Formula & Space group & Case & Theory & Remark & Result \\
\hline
α-Al2O3 & R-3c & Ga on Al's site next to interstitial O, charge -1, spin 1/2, about C1 symmetry, nucleus: O with 3 Al at 1.85 to 1.98 Å and 1 O at 1.86 Å, part of the defect and with the most spin & r²SCAN on HSE06 geometries & this charge is never the stable one; in a test radical the isotropic part was over 25% off the all-electron value & ¹⁷O A_iso -84.5 MHz; uniaxial hyperfine constant b of the oxygen-17 nucleus (A∥ = a + 2b) -85.2 MHz \\
o-HfO2 & Pca21 & La_Hf defect, charge +2, spin 3/2, about C1 symmetry, nucleus: O with 2 Hf at 2.01 to 2.12 Å, 1 O at 2.29 Å and 1 La at 2.48 Å, 2.29 Å from the atom with the most spin & DD-PBE0 on HSE06 geometries & a lower, rearranged state exists; the ground state is unsure; the defect's images may have set the spin's place; the electron may be partly the host's own & ¹⁷O A_iso -14.1 MHz; uniaxial hyperfine constant b of the oxygen-17 nucleus (A∥ = a + 2b) -19.4 MHz; ¹⁷O quadrupole coupling constant -5.79 MHz; atomic spin population (Voronoi partitioning) 0.359 electrons \\